Relaxed structures from a DFT study of an O vacancy near the interface of Al2O3 on Al0.25Ga0.75N(0001)

They can include metastable forms and reference structures, such as a clean host or a free molecule. Learned potentials proposed many of the starting structures, and made any amorphous part.

A reaction's end (Al71Ga56H6N75O78, charge +2), relaxed in r2SCAN:
286
Lattice="11.4785 0 0 -0.4415 11.47 0 -0.3357 -0.4538 23.5157" pbc="T T T"
N 3.482 0.898 0.031
N 5.567 3.2 0.028
N 7.851 5.497 0.066
N 0.783 10.073 0.058
N 0.348 1.671 0.223
N 8.729 2.408 0.193
N 2.519 3.964 0.16
N 10.963 4.779 0.195
N 4.731 6.312 0.239
N 6.906 8.606 0.188
N 6.526 0.178 0.329
N 1.74 7.069 0.297
N 10.036 7.839 0.324
N 3.942 9.343 0.259
N 9.099 10.919 0.315
Al 5.172 1.472 0.743
Ga 7.35 3.728 0.714
Ga 2.161 2.171 0.772
Ga 10.478 2.987 0.811
Ga 4.31 4.485 0.781
Ga 9.569 6.002 0.844
Ga 6.544 6.774 0.796
Ga 2.551 10.62 0.775
Ga 10.937 11.326 0.813
Al 8.278 0.719 0.9
Ga 1.244 5.247 0.856
Al 3.489 7.578 0.868
Ga 0.352 8.332 0.861
Ga 8.658 9.092 0.903
Al 5.66 9.847 0.878
N 5.164 1.395 2.679
N 2.145 2.156 2.732
N 10.512 2.958 2.746
N 7.389 3.724 2.7
N 4.31 4.487 2.739
N 2.544 10.662 2.728
N 8.235 0.675 2.773
N 1.241 5.295 2.794
N 9.607 6.006 2.785
N 6.525 6.795 2.75
N 3.394 7.558 2.75
N 0.389 8.293 2.799
N 8.719 9.082 2.818
N 5.654 9.889 2.759
N 10.94 11.357 2.755
Al 6.497 0.179 3.35
Ga 5.63 3.193 3.337
Al 3.439 0.922 3.353
Ga 0.358 1.679 3.379
Ga 8.724 2.468 3.372
Ga 2.548 3.966 3.369
Ga 10.947 4.74 3.405
Ga 7.826 5.499 3.38
Ga 4.751 6.281 3.366
Al 1.682 7.04 3.396
Ga 10.065 7.802 3.396
Ga 6.948 8.574 3.418
Ga 3.865 9.357 3.363
Ga 0.8 10.101 3.404
Ga 9.156 10.88 3.403
N 6.517 0.165 5.248
N 3.405 0.88 5.268
N 0.308 1.704 5.333
N 8.775 2.465 5.327
N 5.641 3.206 5.294
N 2.542 3.963 5.319
N 7.808 5.533 5.331
N 4.792 6.304 5.328
N 1.665 7.022 5.292
N 10.035 7.825 5.345
N 3.839 9.369 5.313
N 0.825 10.106 5.349
N 10.924 4.694 5.362
N 6.987 8.548 5.37
N 9.168 10.822 5.355
Ga 8.282 0.666 5.925
Ga 5.178 1.417 5.903
Ga 2.097 2.176 5.949
Ga 7.412 3.723 5.93
Ga 4.317 4.497 5.903
Ga 9.603 6.016 5.933
Al 6.527 6.794 5.924
Ga 3.425 7.566 5.935
Al 8.733 9.067 5.938
Ga 5.632 9.853 5.92
Al 2.55 10.611 5.927
Ga 11.388 -0.106 5.961
Al 10.497 2.944 5.953
Ga 1.219 5.244 5.962
Ga 0.347 8.306 5.95
N 6.533 6.789 7.819
N 8.756 9.069 7.837
N 2.572 10.577 7.827
N -0.054 -0.083 7.919
N 8.287 0.686 7.885
N 5.171 1.43 7.856
N 2.059 2.209 7.936
N 10.488 2.886 7.866
N 7.436 3.688 7.89
N 4.267 4.482 7.851
N 1.246 5.207 7.941
N 9.617 5.999 7.879
N 3.427 7.6 7.899
N 0.355 8.284 7.905
N 5.587 9.854 7.874
Ga 5.625 3.222 8.436
Ga 4.759 6.284 8.428
Ga 6.966 8.6 8.445
Ga 6.51 0.17 8.494
Ga 3.407 0.892 8.475
Al 0.32 1.664 8.513
Al 8.739 2.427 8.462
Al 2.565 3.959 8.478
Ga 10.903 4.702 8.502
Ga 7.846 5.51 8.48
Ga 1.675 7.019 8.542
Ga 10.067 7.774 8.523
Al 3.861 9.355 8.478
Ga 0.815 10.062 8.529
Ga 9.192 10.859 8.479
N 3.394 0.852 10.444
N 8.75 2.439 10.358
N 5.594 3.258 10.387
N 2.639 3.961 10.403
N 7.825 5.52 10.447
N 4.774 6.263 10.361
N 6.944 8.678 10.389
N 3.869 9.392 10.388
N 9.21 10.85 10.421
N 6.474 0.181 10.466
N 0.285 1.652 10.464
N 10.856 4.666 10.473
N 1.694 6.969 10.548
N 10.082 7.737 10.483
N 0.868 10.006 10.499
Ga 2.092 2.172 10.937
Ga 7.394 3.701 10.906
Ga 5.139 1.486 10.989
Al 10.438 2.901 11.008
Al 4.366 4.546 10.972
Ga 1.199 5.134 10.951
Ga 6.517 6.851 10.957
Ga 3.496 7.579 10.982
Ga 8.759 9.083 10.997
Al 5.609 9.892 10.989
Ga 8.292 0.645 11.06
Al 2.561 10.58 11.089
Ga -0.509 11.245 11.111
Ga 9.558 5.992 11.187
Ga 0.356 8.224 11.204
H 8.377 0.596 12.594
O 6.645 7.315 12.738
O 4.784 1.973 12.845
O 1.912 2.202 12.849
O 7.295 3.401 12.778
O 4.708 4.747 12.763
O 0.942 4.772 12.781
O 3.912 7.526 12.798
O 9.079 8.947 12.826
O 5.38 9.921 12.759
O 10.36 2.897 12.856
O -0.272 10.639 12.913
O 2.595 10.81 12.905
O 9.107 6.125 13.075
O 0.302 7.802 13.128
Al 0.563 3.153 13.595
Al 5.641 3.419 13.569
Al 8.182 7.651 13.578
Al 8.745 2.959 13.704
Al 5.39 8.287 13.69
Al 4.073 6.081 13.781
Al 0.881 6.233 13.805
Al 4.161 10.684 13.798
Al 3.322 2.031 13.898
Al 10.538 9.185 13.977
Al 1.442 -0.236 14.055
O 2.505 5.857 14.55
O 0.151 1.094 14.635
O 8.412 1.424 14.589
Al 9.453 5.791 14.847
O 6.955 8.614 14.756
O 5.271 0.466 14.94
O 3.944 3.377 14.886
O -0.241 5.511 14.941
O 5.193 6.79 14.897
O 4.209 9.29 14.885
O 2.786 0.699 14.998
O 9.032 4.026 15.041
O 9.621 7.718 15.034
Al 9.933 0.578 15.056
O 9.331 10.32 15.064
O 6.419 3.163 15.191
O 0.556 9.885 15.198
O 1.263 3.257 15.276
Al 6.844 1.173 15.472
O 7.676 5.97 15.634
Al 2.553 4.493 15.763
Al 7.889 9.683 15.859
Al 6.538 7.273 16.035
Al 7.612 4.253 16.246
H 2.727 7.698 16.2
Al 4.02 0.614 16.32
Al 0.477 1.84 16.336
O 7.045 11.116 16.42
O 10.195 1.316 16.605
Al 5 3.322 16.637
Al -0.086 4.929 16.628
Al 4.183 9.094 16.577
H 2.443 8.113 16.772
Al 9.562 7.683 16.938
Al 0.398 10.142 16.934
O 1.518 5.406 17.013
O 9.926 5.925 16.972
O 7.901 8.308 17.004
O 6.224 1.691 17.077
O 3.724 4.558 17.074
O 5.295 7.936 17.231
O 1.181 0.454 17.338
O 3.791 2.045 17.284
O 3.856 10.64 17.301
O -0.094 3.298 17.404
O 6.212 4.44 17.388
O 10.564 9.056 17.419
O 8.709 3.829 17.657
Al 9.685 2.397 17.894
Al 7.101 0.503 17.978
O 1.51 9.721 18.334
Al 2.717 5.252 18.441
Al 9.101 5.343 18.64
O 8.524 1.199 18.653
O 9.682 7.241 19.01
Al 4.997 7.561 18.975
Al 3.512 2.343 19.055
O 2.137 3.539 19.089
Al 5.89 4.655 19.148
O 4.487 5.902 19.136
O 3.683 8.752 19.145
O 5.8 10.86 19.07
Al 1.489 -0.16 19.159
O 1.631 6.596 19.235
Al 10.122 9.163 19.213
Al 3.992 10.601 19.23
Al 0.328 3.414 19.336
O 10.775 4.917 19.291
O 8.577 10.127 19.277
O -0.666 10.878 19.333
O 3.21 0.551 19.374
O 10.72 2.013 19.367
Al 1.903 8.349 19.52
Al 9.831 0.417 19.594
O 4.993 3.148 19.58
O 7.578 5.183 19.633
Al 6.98 9.717 19.737
Al -0.166 6.604 19.76
O 6.43 8.092 19.78
O 0.118 8.432 20.043
O 1.574 -0.362 21.06
O 3.914 10.559 21.138
O 0.539 3.552 21.195
O 9.307 0.575 21.314
O 6.746 2.008 21.282
O 3.388 2.206 21.312
O 2.065 8.579 21.333
O 5.785 4.756 21.372
O 2.985 5.057 21.361
Al 5.28 2.894 21.491
O 8.979 3.778 21.473
Al 7.601 5.081 21.547
O 10.748 6.221 21.458
O 9.923 9.182 21.546
O 7.124 9.749 21.509
Al 3.128 0.39 21.622
O 7.968 6.886 21.615
O 4.787 7.574 21.554
Al 0.477 9.493 21.649
Al 8.357 2.064 21.829
Al 2.232 3.59 21.799
Al 6.584 8.029 21.76
Al 10.613 4.433 21.854
Al 4.404 5.828 21.883
Al 3.656 8.937 21.922
Al 9.587 7.447 22.018
Al 8.684 10.416 22.012
H 0.002 1.204 22.717
H 6.239 -0.295 22.82
H 1.407 6.601 22.791

A reaction's end (Al71Ga56H6N75O78, charge +2), relaxed in HSE06:
286
Lattice="11.4785 0 0 -0.4415 11.47 0 -0.3357 -0.4538 23.5157" pbc="T T T"
N 3.494 0.883 0.021
N 5.58 3.177 0.034
N 2.536 3.976 0.077
N 7.855 5.483 0.077
N 0.791 10.056 0.06
N 0.357 1.664 0.214
N 8.731 2.389 0.191
N 10.958 4.768 0.202
N 4.705 6.276 0.182
N 6.913 8.587 0.185
N 3.942 9.325 0.236
N 6.535 0.159 0.323
N 1.736 7.06 0.284
N 10.039 7.826 0.336
N 9.113 10.904 0.316
Al 5.18 1.448 0.74
Ga 2.177 2.17 0.735
Ga 7.362 3.712 0.72
Ga 10.482 2.972 0.808
Ga 4.314 4.461 0.767
Ga 1.249 5.237 0.83
Ga 6.535 6.759 0.778
Al 3.488 7.567 0.845
Ga 2.56 10.607 0.763
Ga 10.952 11.317 0.809
Al 8.285 0.7 0.896
Ga 9.57 5.994 0.855
Ga 0.355 8.328 0.869
Ga 8.659 9.082 0.905
Al 5.659 9.83 0.862
N 5.174 1.392 2.673
N 2.157 2.165 2.701
N 10.519 2.956 2.74
N 7.398 3.721 2.699
N 4.316 4.483 2.719
N 6.522 6.79 2.731
N 3.403 7.554 2.729
N 5.658 9.885 2.746
N 2.552 10.662 2.716
N 10.951 11.358 2.75
N 8.245 0.672 2.768
N 1.253 5.291 2.769
N 9.612 6.005 2.789
N 0.397 8.294 2.8
N 8.725 9.081 2.817
Al 6.504 0.175 3.341
Al 3.446 0.924 3.338
Ga 5.638 3.19 3.33
Ga 3.87 9.359 3.35
Ga 0.373 1.681 3.366
Ga 8.733 2.465 3.369
Ga 2.558 3.966 3.36
Ga 10.958 4.739 3.394
Ga 7.828 5.5 3.372
Ga 4.754 6.278 3.354
Al 1.691 7.037 3.383
Ga 10.071 7.803 3.393
Ga 6.951 8.573 3.405
Ga 0.812 10.105 3.4
Ga 9.167 10.879 3.398
N 6.526 0.177 5.24
N 3.415 0.895 5.255
N 0.326 1.717 5.319
N 8.787 2.475 5.322
N 5.651 3.215 5.285
N 2.556 3.973 5.307
N 10.939 4.706 5.348
N 7.815 5.543 5.321
N 4.8 6.312 5.312
N 1.677 7.032 5.279
N 10.046 7.837 5.337
N 3.847 9.382 5.299
N 0.837 10.122 5.342
N 9.181 10.836 5.347
N 6.994 8.56 5.356
Ga 8.291 0.676 5.918
Ga 5.186 1.429 5.899
Ga 2.109 2.189 5.947
Al 10.514 2.955 5.941
Ga 7.42 3.733 5.922
Ga 4.33 4.507 5.898
Ga 9.614 6.027 5.917
Al 6.535 6.806 5.911
Ga 3.438 7.58 5.921
Ga 0.359 8.324 5.936
Al 8.743 9.082 5.926
Ga 5.638 9.867 5.91
Al 2.562 10.628 5.921
Ga -0.077 -0.087 5.956
Ga 1.234 5.253 5.953
N 4.285 4.501 7.844
N 6.541 6.813 7.802
N 8.769 9.097 7.822
N 2.585 10.611 7.823
N -0.037 -0.051 7.913
N 8.296 0.708 7.876
N 5.179 1.454 7.856
N 2.079 2.233 7.929
N 10.513 2.907 7.852
N 7.448 3.708 7.881
N 1.265 5.231 7.931
N 9.633 6.021 7.858
N 3.445 7.625 7.88
N 0.367 8.316 7.885
N 5.597 9.883 7.862
Al 8.764 2.449 8.439
Ga 5.638 3.242 8.44
Ga 4.77 6.304 8.42
Ga 6.976 8.627 8.423
Ga 6.518 0.197 8.494
Ga 3.419 0.922 8.494
Al 0.346 1.692 8.519
Al 2.585 3.98 8.477
Ga 10.917 4.724 8.485
Ga 7.859 5.538 8.451
Ga 1.691 7.056 8.514
Ga 10.079 7.799 8.499
Al 3.872 9.383 8.467
Ga 0.829 10.094 8.524
Ga 9.21 10.888 8.469
N 8.793 2.473 10.329
N 5.622 3.286 10.4
N 2.664 3.997 10.4
N 7.835 5.559 10.409
N 4.785 6.285 10.351
N 6.96 8.715 10.36
N 3.872 9.425 10.372
N 9.235 10.891 10.41
N 6.484 0.221 10.469
N 3.404 0.901 10.475
N 0.324 1.693 10.477
N 10.875 4.708 10.455
N 1.706 7.029 10.501
N 10.092 7.772 10.455
N 0.878 10.049 10.493
Ga 7.441 3.736 10.856
Ga 1.226 5.203 10.89
Ga 6.527 6.888 10.934
Ga 8.314 0.685 11.034
Ga 5.148 1.522 11.02
Ga 2.113 2.23 11.007
Al 10.475 2.943 10.996
Al 4.389 4.575 10.989
Ga 3.507 7.608 10.967
Ga 8.774 9.122 10.967
Al 5.617 9.919 10.973
Ga -0.046 -0.179 11.126
Al 2.571 10.616 11.101
Ga 9.559 6.032 11.158
Ga 0.365 8.268 11.168
H 8.412 0.692 12.571
O 7.411 3.436 12.73
O 1.02 4.94 12.714
O 6.629 7.374 12.7
O 5.363 9.925 12.723
O 4.743 4.755 12.8
O 3.89 7.511 12.776
O 9.106 8.999 12.794
O 4.779 2.098 12.896
O 1.942 2.383 12.942
O 10.43 2.973 12.852
O -0.238 10.732 12.929
O 2.597 10.853 12.913
O 9.026 6.169 13.021
O 0.293 7.892 13.098
Al 5.799 3.454 13.495
Al 8.17 7.723 13.526
Al 0.586 3.416 13.581
Al 8.819 2.947 13.702
Al 5.361 8.305 13.68
Al 4.051 6.09 13.793
Al 0.867 6.348 13.8
Al 4.161 10.675 13.801
Al 10.58 9.248 13.942
Al 3.352 2.157 14.007
Al 1.51 -0.188 14.107
O 8.498 1.412 14.567
O 2.473 5.921 14.562
O -0.36 5.476 14.72
O 6.979 8.614 14.725
O 5.364 0.439 14.837
O 0.226 1.057 14.757
Al 9.351 5.815 14.784
O 5.195 6.797 14.869
O 4.242 9.282 14.851
O 9.594 7.7 15.005
O 9.39 10.296 15.046
Al 9.99 0.549 15.086
O 2.906 0.771 15.052
O 6.477 3.082 15.121
O 3.809 3.543 15.107
O 9.044 4.024 15.053
O 0.613 9.892 15.179
O 1.071 3.467 15.349
Al 6.886 1.155 15.405
O 7.598 5.924 15.639
Al 7.942 9.648 15.822
Al 2.428 4.695 15.877
Al 6.52 7.306 16.007
Al 7.528 4.206 16.206
Al 4.31 0.646 16.384
Al 0.464 1.766 16.425
Al -0.26 4.712 16.354
O 7.155 11.11 16.358
Al 3.909 8.918 16.518
O 10.177 1.296 16.643
H 2.535 8.13 16.704
Al 4.649 3.486 16.758
O 1.149 5.666 16.77
O 9.88 5.843 16.896
Al 9.596 7.635 16.898
Al 0.542 10.046 16.927
O 6.052 1.441 17.008
O 7.939 8.287 16.975
O 5.288 7.94 17.196
O 3.871 10.579 17.283
O 1.158 0.389 17.405
O 3.725 2.056 17.356
O 6.075 4.353 17.36
O 3.394 4.671 17.377
O 10.645 8.997 17.39
O -0.101 3.264 17.461
O 8.626 3.771 17.626
H 1.358 6.114 17.605
Al 7.081 0.37 17.911
Al 9.607 2.347 17.917
O 1.534 9.714 18.434
O 8.453 1.134 18.637
Al 9.101 5.306 18.569
O 9.685 7.187 18.935
Al 5.055 7.574 18.906
Al 3.497 2.239 19.13
O 5.803 10.78 19.06
Al 1.47 -0.205 19.194
Al 5.962 4.597 19.156
Al 2.977 5.11 19.162
O 1.64 6.47 19.199
O 3.702 8.67 19.237
Al 10.152 9.134 19.154
Al 3.975 10.509 19.165
Al 0.254 3.368 19.35
O 2.094 3.402 19.279
O 10.713 4.869 19.324
O 4.66 5.905 19.272
O 8.588 10.072 19.254
O 3.215 0.483 19.422
O 10.625 1.986 19.393
O -0.683 10.841 19.397
Al 1.917 8.287 19.492
Al 9.787 0.36 19.584
O 4.924 3.188 19.596
O 7.608 5.133 19.617
Al 6.995 9.681 19.742
Al -0.229 6.552 19.754
O 6.452 8.06 19.794
O 0.114 8.343 20.005
O 1.575 -0.404 21.091
O 3.056 4.995 21.098
O 3.922 10.505 21.136
O 0.501 3.547 21.215
O 9.279 0.535 21.308
O 6.744 1.982 21.258
O 3.425 2.161 21.319
O 2.043 8.495 21.326
O 5.818 4.696 21.405
Al 5.296 2.855 21.531
O 8.962 3.746 21.496
O 10.733 6.199 21.464
O 7.157 9.712 21.511
Al 3.153 0.325 21.604
Al 7.619 5.051 21.564
O 7.977 6.852 21.616
O 4.807 7.542 21.587
O 9.957 9.146 21.566
Al 0.474 9.451 21.644
Al 2.223 3.533 21.707
Al 8.347 2.026 21.827
Al 4.454 5.804 21.832
Al 6.594 8.005 21.754
Al 10.583 4.418 21.866
Al 3.649 8.893 21.885
Al 9.586 7.427 22.036
Al 8.708 10.381 22.014
H -0.001 1.19 22.711
H 6.245 -0.317 22.816
H 1.377 6.637 22.781

A reaction's end (Al71Ga56H6N75O78, charge +2), relaxed in HSE06:
286
Lattice="11.4785 0 0 -0.4415 11.47 0 -0.3357 -0.4538 23.5157" pbc="T T T"
N 3.479 0.895 0.034
N 5.56 3.2 0.037
N 7.846 5.496 0.073
N 0.78 10.075 0.062
N 0.345 1.671 0.231
N 8.727 2.409 0.201
N 2.512 3.963 0.165
N 10.961 4.78 0.197
N 4.728 6.311 0.248
N 6.904 8.603 0.194
N 6.523 0.177 0.335
N 1.737 7.069 0.305
N 10.034 7.839 0.326
N 3.939 9.343 0.26
N 9.098 10.921 0.314
Al 5.168 1.47 0.747
Ga 7.345 3.726 0.717
Ga 2.16 2.169 0.776
Ga 10.477 2.987 0.816
Ga 4.302 4.484 0.785
Ga 9.566 6.002 0.845
Ga 6.541 6.773 0.802
Ga 2.549 10.62 0.777
Ga 10.934 11.327 0.816
Al 8.276 0.718 0.904
Ga 1.241 5.248 0.861
Al 3.487 7.578 0.874
Ga 0.35 8.333 0.864
Ga 8.656 9.095 0.903
Al 5.657 9.845 0.882
N 5.162 1.394 2.683
N 2.144 2.156 2.736
N 7.388 3.723 2.704
N 4.308 4.487 2.744
N 2.542 10.661 2.73
N 8.236 0.674 2.776
N 10.511 2.958 2.751
N 1.239 5.293 2.798
N 9.605 6.006 2.787
N 6.523 6.794 2.755
N 3.394 7.558 2.755
N 0.387 8.294 2.802
N 8.719 9.082 2.819
N 5.652 9.886 2.763
N 10.938 11.357 2.758
Al 6.495 0.177 3.35
Ga 5.629 3.193 3.339
Al 3.438 0.92 3.355
Ga 0.357 1.678 3.382
Ga 8.723 2.467 3.373
Ga 2.548 3.965 3.373
Ga 10.945 4.74 3.409
Ga 7.824 5.498 3.381
Ga 4.75 6.28 3.368
Al 1.68 7.039 3.397
Ga 10.063 7.801 3.397
Ga 6.949 8.573 3.419
Ga 3.863 9.359 3.365
Ga 0.799 10.101 3.406
Ga 9.155 10.877 3.406
N 6.518 0.164 5.249
N 3.405 0.88 5.271
N 0.309 1.703 5.335
N 8.774 2.464 5.329
N 5.642 3.204 5.296
N 2.543 3.962 5.323
N 7.809 5.531 5.332
N 4.792 6.302 5.33
N 1.665 7.021 5.294
N 10.036 7.823 5.346
N 3.839 9.369 5.314
N 10.924 4.694 5.364
N 6.987 8.548 5.37
N 0.824 10.106 5.351
N 9.169 10.821 5.357
Ga 8.283 0.665 5.926
Ga 5.179 1.416 5.902
Ga 7.412 3.722 5.931
Ga 4.318 4.496 5.905
Ga 9.602 6.015 5.935
Al 6.528 6.792 5.924
Ga 3.426 7.566 5.933
Ga 0.348 8.307 5.949
Al 8.734 9.066 5.939
Ga 5.631 9.853 5.919
Al 2.55 10.61 5.926
Ga 11.389 -0.105 5.963
Ga 2.096 2.176 5.952
Al 10.497 2.943 5.954
Ga 1.22 5.241 5.963
N 6.535 6.787 7.819
N 8.759 9.07 7.837
N 2.573 10.578 7.826
N -0.051 -0.082 7.92
N 8.287 0.685 7.887
N 5.172 1.429 7.855
N 2.062 2.208 7.937
N 10.491 2.885 7.867
N 7.437 3.687 7.89
N 4.27 4.48 7.852
N 1.248 5.206 7.942
N 9.62 5.997 7.879
N 3.429 7.597 7.897
N 0.357 8.283 7.903
N 5.589 9.854 7.872
Ga 5.627 3.22 8.436
Ga 4.761 6.281 8.426
Ga 6.967 8.599 8.438
Ga 6.509 0.169 8.493
Ga 3.41 0.891 8.475
Al 0.324 1.664 8.516
Al 8.742 2.427 8.46
Al 2.568 3.958 8.479
Ga 10.906 4.699 8.501
Ga 7.849 5.508 8.478
Ga 1.677 7.019 8.539
Ga 10.069 7.772 8.518
Al 3.862 9.354 8.471
Ga 0.817 10.062 8.527
Ga 9.196 10.861 8.479
N 3.397 0.852 10.444
N 8.757 2.442 10.357
N 5.601 3.255 10.387
N 2.644 3.961 10.405
N 7.827 5.518 10.445
N 4.778 6.259 10.358
N 6.949 8.678 10.382
N 3.867 9.388 10.379
N 9.219 10.851 10.422
N 6.474 0.18 10.464
N 0.294 1.652 10.469
N 10.86 4.667 10.473
N 1.696 6.97 10.542
N 10.083 7.736 10.478
N 0.868 10.004 10.495
Ga 2.1 2.173 10.945
Ga 7.399 3.7 10.905
Ga 1.204 5.136 10.944
Ga 8.295 0.646 11.049
Ga 5.141 1.485 10.992
Al 10.447 2.901 11.005
Al 4.374 4.543 10.974
Ga 6.521 6.852 10.951
Ga 3.5 7.575 10.975
Ga 8.763 9.084 10.989
Al 5.607 9.887 10.978
Al 2.562 10.579 11.08
Ga -0.5 11.245 11.117
Ga 9.559 5.992 11.183
Ga 0.358 8.223 11.194
H 8.377 0.614 12.588
O 6.658 7.322 12.728
O 5.365 9.901 12.743
O 4.781 1.993 12.84
O 7.307 3.399 12.78
O 4.721 4.745 12.768
O 0.944 4.787 12.776
O 3.918 7.514 12.788
O 9.097 8.95 12.818
O 1.93 2.217 12.861
O 10.379 2.897 12.86
O -0.245 10.65 12.92
O 2.593 10.804 12.895
O 9.107 6.131 13.078
O 0.301 7.808 13.123
Al 0.581 3.174 13.588
Al 5.657 3.412 13.568
Al 8.194 7.66 13.565
Al 8.76 2.958 13.701
Al 5.394 8.281 13.676
Al 4.077 6.079 13.779
Al 0.869 6.241 13.804
Al 4.149 10.666 13.79
Al 3.337 2.028 13.913
Al 10.56 9.195 13.964
Al 1.485 -0.242 14.073
O 2.498 5.871 14.54
O 8.45 1.417 14.573
O 0.2 1.075 14.657
O 6.97 8.611 14.743
O 5.344 0.428 14.86
O 3.956 3.392 14.894
O -0.252 5.511 14.936
Al 9.438 5.797 14.856
O 5.203 6.793 14.885
O 4.213 9.275 14.878
Al 9.972 0.573 15.045
O 2.884 0.681 15.014
O 9.018 4.032 15.037
O 9.61 7.718 15.039
O 9.368 10.318 15.046
O 6.431 3.119 15.202
O 0.582 9.876 15.201
O 1.257 3.271 15.276
Al 6.877 1.135 15.426
O 7.657 5.957 15.666
Al 2.519 4.526 15.761
Al 7.933 9.663 15.831
Al 6.542 7.287 16.023
Al 7.6 4.239 16.246
H 2.725 7.747 16.184
Al 4.224 0.671 16.343
Al 0.491 1.835 16.344
O 7.103 11.1 16.387
O 10.204 1.332 16.585
Al 4.927 3.37 16.602
Al -0.105 4.919 16.621
Al 4.195 9.104 16.569
H 2.459 8.126 16.79
Al 0.408 10.146 16.931
O 6.077 1.506 17.016
O 1.488 5.415 17.015
O 9.915 5.919 16.968
Al 9.564 7.68 16.953
O 7.907 8.311 16.996
O 3.705 4.626 17.051
O 5.297 7.937 17.225
O 3.749 2.095 17.274
O 3.885 10.645 17.299
O 1.153 0.448 17.356
O -0.092 3.295 17.408
O 6.195 4.353 17.401
O 10.565 9.066 17.417
O 8.703 3.822 17.649
Al 7.098 0.438 17.94
Al 9.682 2.393 17.879
O 1.51 9.722 18.339
Al 2.696 5.263 18.44
O 8.502 1.187 18.606
Al 9.093 5.333 18.634
O 9.684 7.247 18.991
Al 4.994 7.557 18.968
Al 3.499 2.349 19.051
O 2.127 3.552 19.089
O 4.488 5.898 19.131
O 3.678 8.746 19.141
O 5.806 10.832 19.067
Al 1.484 -0.164 19.157
Al 5.878 4.637 19.156
O 1.62 6.603 19.234
Al 10.127 9.177 19.209
Al 3.988 10.595 19.222
Al 0.312 3.417 19.334
O 10.763 4.92 19.288
O 8.572 10.125 19.283
O 3.208 0.554 19.367
O 10.684 2.025 19.365
O -0.677 10.889 19.351
Al 1.898 8.353 19.524
Al 9.807 0.421 19.586
O 4.974 3.144 19.602
O 7.569 5.175 19.626
Al 6.981 9.7 19.746
Al -0.178 6.608 19.755
O 6.419 8.082 19.788
O 0.111 8.435 20.045
O 1.576 -0.365 21.058
O 3.907 10.555 21.132
O 0.531 3.557 21.192
O 9.28 0.577 21.305
O 6.74 2.03 21.296
O 3.372 2.2 21.322
O 2.059 8.579 21.334
O 5.782 4.759 21.376
O 2.988 5.05 21.375
Al 5.267 2.898 21.501
O 8.974 3.782 21.483
O 10.736 6.223 21.452
O 7.124 9.736 21.514
Al 3.125 0.387 21.621
Al 7.595 5.077 21.551
O 7.963 6.881 21.618
O 4.781 7.572 21.565
O 9.92 9.182 21.554
Al 0.474 9.496 21.65
Al 8.347 2.069 21.839
Al 2.225 3.587 21.802
Al 6.577 8.021 21.768
Al 10.607 4.437 21.856
Al 4.402 5.827 21.893
Al 3.65 8.936 21.921
Al 9.58 7.448 22.021
Al 8.679 10.415 22.009
H 0.001 1.205 22.728
H 6.237 -0.3 22.829
H 1.41 6.603 22.801
